At the DFT (r2SCAN) level, an In atom (bonded to 6 O; 2.71 Å from the defect) at interstitial H (charge +1; as a hydroxyl; nearest metals In at 2.7 Å, In at 2.8 Å, In at 2.8 Å, Ga at 3.0 Å and In at 3.2 Å) in amorphous InGaO_x (In/Ga = 3/1) (remark: not checked against measurements; a learned potential made the glass; includes a lasting rearrangement of the glass; without the cell's charged background, about 0.2 eV higher per unit of positive charge; with the core hole its sign may differ) shows an initial-state In 1s core-level shift (CLS) from the mean In binding energy in the defect-free film of -0.46 eV and an initial-state ΔBE(In 1s) vs. the same atom without the defect of 0.13 eV.